First-principles data

NbPd2 (space group Immm, no. 71), under 9 GPa / hybrid DFT (HSE06) / volume 15 Å3/atom
ScAgLi2 (space group Fm-3m, no. 225) / hybrid DFT (HSE06) / N(E) within ~0.2 eV of E_F 0.967 states/eV per atom
Ta5Os (space group P4/mmm) / DFT (PBEsol) (remark: without LO-TO splitting) / highest Γ-point phonon frequency 192 cm^-1
Rb4TaNb3N8 (space group P-4) / DFT (r2SCAN) / formation enthalpy -1.1 eV atom⁻¹
HoFe3B2 (space group P6/mmm, no. 191) / MACE-MPA-0 (machine-learned potential) / formation enthalpy -0.4 eV atom⁻¹
ordered Cd0.5Zn0.5Se (space group P3m1, no. 156) / DFT (PBEsol) / volume 25 Å3/atom
Fe3GaIn2 (space group P4/mmm, no. 123) / DFT (LDA) (remark: doubtful: it relaxed to a cell whose proportions differ from the given one's by over 8%) / elastic modulus C13 127.1 GPa / elastic modulus C33 151.8 GPa / elastic modulus C44 99.87 GPa / maximum site-projected spin moment 1.806 Bohr magnetons / E_MCA (positive: easy axis, negative: easy plane) -0.138 meV atom⁻¹ / magnetocrystalline anisotropy energy density (positive for an easy axis) -1.638 MJ/m³
CuBS2 (space group P21, no. 4), uniaxial strain ε = +0.75% along [001] / DFT (LDA) / directionally averaged hole effective mass (harmonic mean) 1.611 m0
MnB (space group Cmcm), +1% biaxial strain in the (001) plane / DFT (LDA) / N(E) within ~0.2 eV of E_F 0.812 states/eV per atom / average Fermi velocity 2.306 10⁵ m/s / spin polarization around the Fermi energy 27.11 % / maximum site-projected spin moment 1.550 Bohr magnetons
ScHfAl4 (space group F-43m) / DFT (r2SCAN) / reflectance R at λ = 589 nm 63.84 % / RI at 589 nm 4.237 / 589 nm extinction coefficient 4.410 / RI at 193 nm 1.266 / 193 nm extinction coefficient 2.646
Ru2NiAl3 (space group P4/mmm), -0.8% uniaxial strain along [001] / vdW-DF2 / N(E) within ~0.2 eV of E_F 0.547 states/eV per atom
Zn4NiMnGa2 (space group P4/mmm) / SevenNet-l3i5 (machine-learned potential) (remark: not the ground state; without LO-TO splitting) / highest Γ-point phonon frequency 250 cm^-1